Simulation summary

Compound  Space group  System  Functional  Remark  Result
AuIn5Te8  P-42m  (001) surface  r²SCAN+rVV10  may be polar  E_surf 0.28 J/m2
La3RuON4  P4/mbm  -  r²SCAN+rVV10  -  volume 15.1 A^3/atom